We ran r2SCAN on Zn-substituted AlSb (F-43m, 1.56% Zn occupancy on the Al site, 2.7×10²⁰ cm⁻³) (periodically repeated neutral impurity, at the pure host's r2SCAN+rVV10 lattice constants, SOC not included) (remark: the same calculation in HSE06 missed its lab check) and found that its calculated change in the gap between the host-like VBM and CBM on doping is -0.032 eV. We ran LAK on r2SCAN geometries on β-Ga2O3 (space group C2/m) doped with 1.6×10²¹ cm⁻³ Se (4.17% substitution on the Ga sublattice) (charge-neutral periodic doping, site bonded to 4 oxygen atoms, cell fixed to the undoped r2SCAN lattice, dopant site symmetry m, no spin-orbit interaction) (remark: not checked against measurements; another form is close in energy, and other methods may prefer it; other states lie between the host-like edges) and found that its calculated change in the gap between the host-like VBM and CBM on doping is 0.277 eV. We ran TASK on r2SCAN geometries on the F-43m phase of BAs with C-for-B substitution at 6.25% of the B positions (doping level 2.3×10²¹ cm⁻³) (periodic dopants in charge state q = 0, undoped lattice parameters from r2SCAN, w/o SOC) (remark: the same calculation in HSE06 missed its lab check) and found that its calculated change in the gap between the host-like VBM and CBM on doping is -0.125 eV. When GaAlAs2 (space group P-4m2) in which Be replaces 6.25% of the Ga atoms (6.8×10²⁰ cm⁻³) (ordered-alloy model without spin-orbit coupling, periodic arrangement of neutral dopant atoms, undoped bulk r2SCAN cell dimensions) is calculated with HSE06 on r2SCAN geometries (remark: this method missed its lab check), the calculated change in the gap between the host-like VBM and CBM on doping is -0.004 eV. We ran TASK on r2SCAN geometries on AlP (F-43m) with Ge on 3.12% of the Al sites (7.6×10²⁰ cm⁻³) (periodic array of neutral dopants, at the undoped r2SCAN lattice, no spin-orbit coupling) (remark: the same calculation in HSE06 missed its lab check; dopant states pin the Fermi level, so the carrier count is an estimate) and found that its calculated change in the gap between the host-like VBM and CBM on doping is -0.019 eV. We ran TASK on r2SCAN geometries on GaSb (F-43m) with Se on 6.25% of the Sb sites (1.1×10²¹ cm⁻³) (periodic array of neutral dopants, at the undoped r2SCAN+rVV10 lattice, no spin-orbit coupling) (remark: the same calculation in HSE06 missed its lab check) and found that its calculated change in the gap between the host-like VBM and CBM on doping is -0.230 eV. When Zn-doped 3C-SiC (F-43m, 7.6×10²⁰ cm⁻³, 1.56% of C sites substituted) (periodic dopants in charge state q = 0, undoped lattice parameters from r2SCAN, w/o SOC) is calculated with TASK on r2SCAN geometries (remark: not checked against measurements), the calculated change in the gap between the host-like VBM and CBM on doping is 0.142 eV. When 4H-SiC (P63mc) doped with 3.8×10²⁰ cm⁻³ Al (0.781% of the C sublattice) (ordered neutral k-site dopants, 4 Si neighbors, undoped-host lattice (r2SCAN), site sym. 3m, w/o SOC) is calculated with TASK on r2SCAN geometries (remark: not checked against measurements; another form is close in energy, and other methods may prefer it), the calculated change in the gap between the host-like VBM and CBM on doping is 0.060 eV. When Tl-substituted InSb (F-43m, 3.12% Tl occupancy on the In site, 4.5×10²⁰ cm⁻³) (periodically repeated neutral impurity, at the pure host's r2SCAN+rVV10 lattice constants, SOC not included) is calculated with r2SCAN (remark: the same calculation in HSE06 missed its lab check), the calculated change in the gap between the host-like VBM and CBM on doping is -0.056 eV. We ran HSE06 on r2SCAN geometries on Ge (Fd-3m) with Be on 3.12% of the Ge sites (1.4×10²¹ cm⁻³) (periodic array of neutral dopants, at the undoped r2SCAN lattice, no spin-orbit coupling, conduction band edge taken at L) (remark: this method missed its lab check; the band edge that is followed isn't the host's outermost in this method) and found that its calculated change in the gap between the host-like VBM and CBM on doping is -0.100 eV. We ran LAK on r2SCAN geometries on Al-substituted GaAs (F-43m, 1.56% Al occupancy on the Ga site, 3.4×10²⁰ cm⁻³) (periodic dopants in charge state q = 0, undoped lattice parameters from r2SCAN, w/o SOC) (remark: the same calculation in HSE06 missed its lab check) and found that its calculated change in the gap between the host-like VBM and CBM on doping is 0.021 eV. When cubic SrTiO3 (Pm-3m) with Hf on 3.7% of the Ti sites (6.2×10²⁰ cm⁻³) (periodic array of neutral dopants, at the undoped r2SCAN lattice, no spin-orbit coupling) is calculated with TASK on r2SCAN geometries (remark: the same calculation in HSE06 missed its lab check; forms that distort the whole host were lower), the calculated change in the gap between the host-like VBM and CBM on doping is 0.035 eV. When heavily As-doped γ-InSe (R3m), [As] = 5.3×10²⁰ cm⁻³ (3.12% of Se sites) (bulk vdW solid, neutral dopant array, 3-fold In-coordinated site in the lower half of the layer (z), undoped-host lattice parameters from r2SCAN+rVV10, site point group 3m, SOC off) is calculated with r2SCAN on r2SCAN+rVV10 geometries (remark: the same calculation in HSE06 missed its lab check; another form is close in energy, and other methods may prefer it), the calculated change in the gap between the host-like VBM and CBM on doping is -0.078 eV. We ran LAK on r2SCAN geometries on silicon-doped Zn2SnO4 (P4122) with Si substituting on 6.25% of Sn sites (7.7×10²⁰ cm⁻³) (periodic dopants in charge state q = 0, undoped lattice parameters from r2SCAN, w/o SOC) (remark: the same calculation in HSE06 missed its lab check; other states lie between the host-like edges) and found that its calculated change in the gap between the host-like VBM and CBM on doping is -0.009 eV. We ran r2SCAN on 3C-SiC (F-43m) with Pb on 1.56% of the C sites (7.6×10²⁰ cm⁻³) (periodic array of neutral dopants, at the undoped r2SCAN lattice, no spin-orbit coupling) (remark: the same calculation in HSE06 missed its lab check; other states lie between the host-like edges) and found that its calculated change in the gap between the host-like VBM and CBM on doping is 0.102 eV. We ran r2SCAN on r2SCAN+rVV10 geometries on 2H-MoTe2 (space group P63/mmc) with S replacing 2.08% of the Te atoms (5.4×10²⁰ cm⁻³) (non-SOC calculation, bulk layered phase, ordered array of charge-neutral dopants, undoped lattice constants from r2SCAN+rVV10) (remark: the same calculation in HSE06 missed its lab check) and found that its calculated change in the gap between the host-like VBM and CBM on doping is -0.009 eV.